Simulation summary

Task: estimate the a learned potential (on structures that it relaxed and DFT didn't) result for elpasolite caesium lithium yttrium chloride (space group Fm-3m) (ion: Cl, by: vacancy, directions: 1).
Answer: migration barrier for Cl by vacancies along the easiest path, by a learned potential 0.81 eV